Calculated properties

non-crystalline In–Ga–Zn oxide with [In]:[Ga]:[Zn] = 3:1:2, O atom (bonded to 4 In at 2.10 to 2.29 Å), sample 1, generated by quenching, no defect introduced / DFT-r2SCAN (remark: such values missed their lab check; a learned potential made the glass) / ¹⁷O QCC (C_Q): 2.96 MHz / ηQ: 0.61
MgO:Be (rock salt, 4 Be_Mg in 16 f.u.), +1% biaxially strained (111) film modeled by one SQS, P1 space group, pseudocubic axes ordered a ≤ b ≤ c / DFT (LDA) (remark: not checked against measurements; for one orientation of the dopants) / lattice constant a: 4.137 Å / cell length b: 4.141 Å / c: 4.165 Å / volume per f.u.: 17.82 Å³ / largest departure of a unit-cell angle from 90°: 1.9 °
loss of one H atom from adsorbed CHCHCHCHCO to the Co(0001) surface, leaving CCHCHCHCO* and H* / r2SCAN+rVV10//rev-vdW-DF2 (remark: not checked against measurements; its magnetic state may differ from rev-vdW-DF2's) / ΔE_rxn (species adsorbed separately): -0.05 eV
gas-phase reaction AlF3(CO) → AlF3 + CO / CCSD(T)//PBE0-D3(BJ) / ΔH_diss(298 K) of the bond: 56.2 kJ mol⁻¹
calcium-doped HfO2 in the polar Pca2_1 phase, Ca on 3.12% of cation sites with compensating V_O on 1.56% of O sites, (111) film, +1% biaxial strain, one Hf31CaO63 SQS / DFT-PBEsol (remark: not checked against measurements) / average low-frequency dielectric constant at constant strain: 23.2 / low-frequency dielectric constant along the growth direction at constant strain: 22.7 / average ion-clamped dielectric constant ε∞: 5.06 / ε11^S (static, a = long axis): 20.5 / low-frequency dielectric constant along [010], clamped cell: 25.1 / static relative permittivity εr along the polar c-axis at constant strain: 23.8
layered hexagonal AlN alloyed with Sc (29.2% of the cation sublattice), flat layers imposed, fully relaxed, single Al34Sc14N48 SQS / DFT-r2SCAN / a: 3.414 Å / lattice parameter c: 4.276 Å
gas-phase ion-pair formation e⁻ + RhCp(CNMe) → RhCp⁺ + CNMe⁻ (as loosely held pieces) + e⁻, CNMe: methyl isocyanide / ωB97M-V//ωB97X-D3(BJ) (remark: not checked against measurements; a ground state's spin is unsure) / thermodynamic threshold energy at 0 K: 8.47 eV
Cl_O in amorphous In-Ga-Zn-O (In:Ga:Zn = 2:1:2), nearest neighbors of the original O atom: Zn (1.88 Å), Ga (2.07 Å), In (2.16 Å), In (2.34 Å) / DFT-HSE06 (remark: a learned potential made the glass; not checked against measurements; one site in one model) / (+1/-1) charge transition level below the CBM: -0.58 eV
gaseous TiCl2(NCO), name: dichloro(isocyanato)titanium / ωB97M-V//ωB97X-D3(BJ) (remark: not checked against measurements) / IE_ad: 8.88 eV
amorphous In-Ga-Zn oxide (In:Ga:Zn = 1:1:2), O atom (bonded to 1 In and 3 Zn; 3.27 Å from the defect) at an O vacancy (charge 0; the missing O was bonded to 1 In, 1 Ga and 2 Zn; nearest metals Ga at 1.7 Å, Zn at 1.7 Å, In at 1.8 Å, Zn at 2.3 Å and In at 3.4 Å) / DFT-r2SCAN (remark: such values missed their lab check; a learned potential made the glass) / ¹⁷O QCC (C_Q): 3.61 MHz / ηQ: 0.28
neutral B atom interacting with a neutral Sr atom in vacuum, lowest state found, referenced to the free atoms / scalar-relativistic CCSD(T) (remark: not checked against measurements) / potential energy of interaction with the atoms 0.125 Å apart: 8975.1 eV / potential energy of interaction with the atoms 0.15 Å apart: 6476.9 eV / potential energy of interaction with the atoms 0.2 Å apart: 3746.7 eV / potential energy of interaction with the atoms 0.25 Å apart: 2419.9 eV / potential energy of interaction with the atoms 0.3 Å apart: 1667.3 eV / potential energy of interaction with the atoms 0.35 Å apart: 1165.7 eV
α-quartz SiO2 [#154], bismuth-on-silicon substitution, total spin moment of 0 μB in the +1 charge state and 1 μB in the 0 charge state / DFT-r2SCAN / offset ΔQ of the potential energy curve minima for charge states +1 and 0: 5.18 amu^½ Å / largest atom displacement on changing charge state, +1/0: 0.55 Å
AlN (0001) surface, 2×2, Al adatoms, otherwise adsorbate-free, reaction GeH4(g) → GeH3* + H* (dissociative adsorption; GeH3 goes to the Al rest atom and H to the Al adatom) at an adatom and the nearest rest atom (bare Al and bare Al), surface cell area 1.00 nm² / HSE06-D3(BJ)//r2SCAN+rVV10 (remark: r2SCAN+rVV10 missed its lab check on barriers; one fragment hasn't reached its own site; other bonds change too; the product isn't quite the equation's) / activation energy of the reverse reaction: 1.40 eV
aqueous conversion of [TiO(H3SiO4)2(H2O)3] (distorted octahedral, singlet, ligand bound by 2 O, protonated at O ×6) to [Ti(H3SiO4)2(OH)2] (tetrahedral, singlet, ligand bound by 2 O, protonated at O ×6), balanced by liquid water; ligand, in any protonation state: silicate / r2SCAN-D4/SMD//B3LYP-D4 with no outer waters (remark: not checked against measurements) / standard Gibbs energy difference (products − reactants) at 25 °C: -17.9 kJ mol⁻¹
breaking of the Sn-O bond by HCl(aq) in tin silicate modeled as the cluster Sn(OH)3-OSi(OH)3, pathway with the new ligand coordinating to the metal first, 3 additional explicit waters, preformed etchant complex at 1 mol/L / LC-ωPBE-D3(BJ)/SMD//B3LYP-D4 (remark: this method missed its lab check; includes the metal's uptake of water; the metal may hold too few waters; forms with a further bridge, which can be much lower, were left out) / relative Gibbs energy of the post-reaction complex (25 °C, separated reactants as zero): -62.5 kJ mol⁻¹
the reaction AlH(CH3)2* + TaF5* → AlH(CH3)2F* + TaF4* on Al-terminated Al3Ta(110) / RPBE//rev-vdW-DF2 / barrier height from the separately adsorbed reactants: 0.68 eV
reaction HF + Si(OH)3(OSiH3) → SiH3(OH) + SiF(OH)3 in aqueous solution, purely implicit solvation in pure water, undissociated molecules at 1 M / PBE0-D3(BJ)/SMD//B3LYP-D4 (remark: checked against only a few measurements; the continuum hydrates HF too weakly) / G(products) − G(reactants) at 25 °C: -27.8 kJ mol⁻¹
Zr dopant on the Hf site at the 180° (010) domain wall in orthorhombic Pca2_1 Hf0.5Zr0.5O2, wall preserving the tetragonal pattern and polar-layer registry, alternating cation layers stacked along c, defect of charge 0 at (0, 0, 0) in the nonpolar parent cell, one per 53 Å² of wall, oxygen shifting only within its metal tetrahedron as the wall advances / r2SCAN+rVV10 (remark: not checked against measurements) / energy barrier for the domain wall to step through the defect in the easier direction: 0.098 eV / migration barrier for the domain-wall step through the defect, harder direction: 0.129 eV / overall energy barrier for the domain wall to pass the defect, easier direction: 0.164 eV / maximum cumulative energy rise as the domain wall passes the defect, harder direction: 0.169 eV / DW migration barrier, defect-free, same wall area: 0.141 eV
Si(111), with one CH3 on each top Si atom, C atom (in CO2; bonded to 2 O, and to C of the surface) of reacted CO2 (turned into C2H3O2 (with CH3 from the slab, on Si)), coverage 0.87 per nm² / r2SCAN+rVV10 (remark: other products may be lower) / length of the shortest carbon–oxygen bond: 1.21 Å / longest C–O bond length: 1.33 Å / C–C(surface) bond distance: 1.50 Å / height above the topmost non-hydrogen atom of the adsorbate-free surface: 0.8 Å
one Fe atom on a perfect InSe monolayer without a substrate / rev-vdW-DF2 on r2SCAN+rVV10 geometries (remark: not checked against measurements; may not be converged; assumes that the spin changes freely) / through-sheet diffusion barrier from the deepest site: 1.11 eV
surface reaction CH2* → CH* + H* on the Si-terminated MnP-type RhSi(011) surface (axes b < a < c) / r2SCAN+rVV10//rev-vdW-DF2 (remark: the same calculation in rev-vdW-DF2 missed its lab check) / activation barrier relative to the adsorbed reactant: 1.40 eV
tin-doped Hf0.5Zr0.5O2 in the non-polar orthorhombic Pbcn structure, with Sn on 6.25% of cation sites and uncompensated V_O on 3.12% of O sites, fully relaxed, single Hf15Zr15Sn2O62 SQS / r2SCAN+rVV10 / V/N_cation: 36.13 Å³
hydroxylated monoclinic ZrO2(-111), with 4.5 bridging OH per nm², Cl atom (in Cl3Hf; bonded to Hf, and to Zr of the surface) of the adsorbed product of the step O-H* + HfCl4 → O-HfCl3* + HCl, coverage 0.75 per nm² / r2SCAN ΔSCF on r2SCAN+rVV10 geometries (remark: not checked against measurements; the product may have lower forms) / ΔEB(Cl 2p3/2) relative to Hf-bonded Cl in HfCl4 gas: -3.16 eV / Cl 2p3/2 binding-energy shift excluding final-state relaxation, relative to Cl bound to Hf in gaseous HfCl4: -1.88 eV / final-state term of ΔBE(Cl 2p3/2) vs. gas-phase HfCl4 (reference Cl bonded to Hf): -1.28 eV
Al(111)/w-AlN(0001)/Al(111) capacitor in short circuit, 8 cation planes in the film, lattice mismatch taken up by straining the fcc aluminum, sharp-interface monodomain model / PBEsol on r2SCAN+rVV10 geometries (remark: the same calculation in HSE06 missed its lab check; an electrode reconstructed) / EC − EF at the interface that the polarisation points away from: 1.82 eV / conduction-band offset from the electrode Fermi level (P toward the interface): 1.89 eV / Φp (P pointing away from the interface): 2.40 eV / hole barrier height for polarization directed toward the interface: 2.33 eV
lanthanum on the hafnium sublattice at the 90-degree head-to-tail (011) domain wall in Pca21-phase HfO2, twin domains related by (a,c,b), b and c interchanged, defect charge -1, site (0.5, 0.5, 0) of the nonpolar parent cell, 74 Å² of wall per defect / HSE06 on r2SCAN+rVV10 geometries (remark: not checked against measurements; the two domains differ here, though by symmetry they shouldn't; the periodic cell distorts the wall's potential step; the wall slides freely from some places; uncorrected for its images' field, which can attract the wall) / defect–domain-wall binding energy (positive = attractive): 0.375 eV
interstitial hydrogen near the interface between amorphous Hf0.5Zr0.5O2 and the underlying amorphous SiO2, d = 1.3 Å from interface 1 into a-SiO2, bonding: 1 O (q = +1), 1 Si (q = -1) / TASK (remark: one site in one model; the H stays a proton, with its electrons on the stack's own atoms; its depth differs with its charge; the same calculation in HSE06 missed its lab check) / effective correlation energy U (negative for negative-U behavior), charge state 0: -3.48 eV
otherwise clean pseudomorphic Si0.5Ge0.5(001)-2×1 on Si (−2.0% in-plane strain), reaction Cl* + H* → HCl(g) (recombinative desorption) at neighbouring atoms of two dimers in one row (Ge-Cl and Ge-H), surface cell area 2.36 nm² / transition-state theory on HSE06-D3(BJ)//r2SCAN+rVV10 (remark: r2SCAN+rVV10 missed its lab check on barriers; one random arrangement of the alloy; the products lie above the transition state; the saddle may be that of another motion) / log₁₀ of the first-order rate constant for barrier crossing at 400 °C, in s⁻¹: 4.4 / log₁₀ of the first-order rate constant for barrier crossing at 600 °C, in s⁻¹: 6.7 / log₁₀ of the first-order rate constant for barrier crossing at 800 °C, in s⁻¹: 8.2 / log₁₀ of the first-order rate constant for barrier crossing at 1000 °C, in s⁻¹: 9.2
the gas-phase reaction SiH3Br → SiH2 + HBr / ωB97M-V//PBE0-D3(BJ) (remark: not checked against measurements; the saddle lies below the separated products) / one-step enthalpy of the transition state relative to the reactants at 298 K: 288.7 kJ mol⁻¹ / single-step Gibbs free energy barrier at 298 K and 1 bar: 280 kJ mol⁻¹ / single-step Gibbs free energy barrier at 500 K and 1 bar: 274 kJ mol⁻¹ / single-step Gibbs free energy barrier at 700 K and 1 bar: 269 kJ mol⁻¹
MgO [#225], γ-line for a rigid shift of 1/2[1-10] on the (111) plane / LDA on r2SCAN geometries (remark: not checked against measurements) / unstable stacking fault energy γ_usf with relaxation only normal to the slip plane: 2533 mJ/m²
gaseous Sb(iPr)Cl2⁺, doublet, cation of: dichloro(isopropyl)antimony / ωB97X-D3(BJ) / net atomic charge of antimony in the Hirshfeld scheme: 0.66 e / Hirshfeld charge q(iPr): 0.41 e / Hirshfeld charge on each Cl atom: -0.04 e / net Hirshfeld spin population at the Sb site: 0.40 / Hirshfeld spin population on the isopropyl ligand: 0.48 / Hirshfeld Nα − Nβ for each Cl atom: 0.06
SiO2 on 4H-SiC(11-20), Si atom (bonded to 4 O at 1.61 to 1.63 Å; 4.8 Å into the amorphous SiO2 from the interface) in a stack / HSE06 ΔSCF (remark: atoms' shifts narrowly missed their lab check; one small model of the interface; the frozen core made Si's shifts 12% too large in test molecules; includes this model's interface dipole) / ΔBE(Si 2p) vs. the 4H-SiC interior mean: 2.41 eV
non-crystalline In–Ga–Zn oxide with [In]:[Ga]:[Zn] = 4:1:1, H atom (neighbours Zn at 1.70 Å (which has 4 O); nearest O at 2.25 and 2.33 Å) with the most spin in its sphere at interstitial H (charge 0; as H on metal; nearest metals Zn at 1.7 Å, In at 2.5 Å, In at 2.7 Å, Zn at 2.9 Å and In at 3.1 Å) / LAK on r2SCAN geometries (remark: a learned potential made the glass; the structure isn't a minimum in HSE06; this form is never the stable one in HSE06) / Ns↑ − Ns↓ in the atom's PAW sphere: 0.235 electrons